Computed values

hybrid DFT (HSE06) predicts that a nearest-neighbor Cl_O–Zn_Al pair in alpha-alumina (charge +1, spin 1/2, about C1 symmetry, nucleus: Cl with 3 Al at 2.14 to 2.25 Å and 1 Zn at 2.41 Å, part of the defect, 2.7 Å from the atom with the most spin) (remark: the isotropic part lacks core polarization; in a test radical the isotropic part was over 25% off the all-electron value) has an isotropic hyperfine parameter A_iso of chlorine-35 of 0.92 MHz and an anisotropic ³⁵Cl hyperfine parameter b (A∥ = a + 2b) of 2.17 MHz. DD-PBE0 on HSE06 geometries predicts that a nearest-neighbor C_O–Cl_O pair in monoclinic zirconia (charge 0, spin 1/2, on the O site with 4 Zr at a mean 2.21 Å and the O site with 3 Zr at a mean 2.09 Å, about C1 symmetry, nucleus: Cl with 3 Zr at 2.43 to 2.58 Å, 1 C at 2.49 Å and 3 O at 2.67 to 2.78 Å, part of the defect, 2.49 Å from the atom with the most spin) (remark: this charge is never the stable one; the isotropic part lacks core polarization) has an isotropic hyperfine parameter A_iso of chlorine-35 of 66.7 MHz and an anisotropic ³⁵Cl hyperfine parameter b (A∥ = a + 2b) of 15.6 MHz. hybrid DFT (HSE06) gives a nearest-neighbor Cl_O–Fe_Ga pair in β-gallium oxide (charge +1, spin 5/2, on the O site with 3 Ga at a mean 1.91 Å and the Ga site with 6 O at a mean 2.00 Å, about C1 symmetry, nucleus: Cl with 2 Ga at 2.27 to 2.40 Å and 1 Fe at 2.40 Å, part of the defect, 2.4 Å from the atom with the most spin) (remark: the isotropic part lacks core polarization; in a test radical the isotropic part was over 25% off the all-electron value) an isotropic hyperfine parameter A_iso of chlorine-35 of 7.37 MHz and an anisotropic ³⁵Cl hyperfine parameter b (A∥ = a + 2b) of 2.48 MHz.